Q: What does HSE06@PBE give for Li2TaNbO6 (space group R3) (-1% biaxial strain in the (0001) plane)?
A: The calculated smallest direct gap is 5.502 eV.

Task: estimate the MACE-MPA-0 (machine-learned potential) result for ordered Sn0.1Ge0.9 (space group Imm2) (-1% (100) biaxial strain).
Answer: volume 24 Å³/atom

Task: estimate the HSE06@PBE result for ordered Mg0.25Cd0.5Zn0.25O (space group P3m1).
Answer: calculated smallest direct gap 1.816 eV

Q: What does BLYP give for MgCd2SeTe2 (space group P3m1) (-0.8% uniaxial strain along [1-100])?
A: The energy relative to the unstrained cell is 0.301 meV/atom and the uniaxial stress, positive in tension is -0.318 GPa.

Task: estimate the DFT (PBEsol) result for InGaZnO4 (space group R3m) (+1% biaxial strain in the (0001) plane) (remark: doubtful).
Answer: hole mass (harmonic mean over directions) 1.012 m_e

Q: What does DFT-LDA give for GeSi2O6 (space group C222)?
A: The calculated smallest direct gap is 4.668 eV.

Task: estimate the rev-vdW-DF2 result for TiCl3 (space group P-31m).
Answer: net moment 0.2 μB/atom

Task: estimate the HSE06@PBE result for T2-MgAl2C2 (space group P-3m1) ((0001) biaxial strain, ε_∥ = +2.4%, ε_⊥ = 0).
Answer: calculated band gap 2.4 eV